Computed values

Calculations on Y2CoAs (Amm2, #38) with DFT (r2SCAN) yield a resistivity times mean free path along worst axis of 150 ×10⁻¹⁶ Ω m².
With DFT (r2SCAN), we obtain for ordered Ba0.5Ca0.5Mg (P4/mmm, #123) a states at the Fermi level per eV per atom of its element (Ba 5d) of 1.02 and a states at the Fermi level per eV per atom of its element (Ca 3d) of 0.79.
Calculations on Sb2Se (P1, #1) with r2SCAN+rVV10 yield a formation energy of -0.06 eV per atom.
With hybrid DFT (HSE06), we obtain for KCaCoCl5 (C2/c, #15) a sizes of the largest moments within atomic spheres (Co) of 2.61 μB.